{"compound": "GaAlTeSSe", "space_group": "P1, No. 1", "method": "HISS", "electron effective mass [electron masses]": 0.33}
{"compound": "Lu4SnN2S", "space_group": "P-6m2", "system": "on the lattice of Sc4SnN2S", "method": "HSE06 hybrid DFT", "theoretical band gap [eV]": 0.00}